Calculated properties

Σ11 (77-1)/(-5-57)[1-10] asymmetric tilt grain boundary in diamond-cubic C
functional: HSE
remark: not checked against measurements; a lower structure may exist
γ_GB: 3.458 J/m²

the Σ9 (111)/(-1-15)[1-10] asymmetric tilt grain boundary in diamond-cubic Ge
functional: r²SCAN
remark: not checked against measurements
γ_GB: 0.597 J/m²
ΔV/A: 0.16 angstrom

Σ21 (4-21)[11-2] symmetric tilt grain boundary in rock-salt TiC
functional: r²SCAN
remark: not checked against measurements
γ_GB: 2.598 J/m²
ΔV/A: 0.32 angstrom

the Σ25 (710)[001] symmetric tilt grain boundary in β-Sn
functional: GGA-PBEsol
remark: the same calculation in r2SCAN missed its lab check; a lower structure may exist; sensitive to the k-points; may depend on the cell's size; the boundary is a wide layer
γ_GB: 0.209 J/m²